| Compound | Symmetry | Theory | Formation energy per atom [eV/atom] |
|---|---|---|---|
| AlAuSe2 | P-3m1, #164 | MACE-MPA-0 (machine-learned potential) | -0.27 |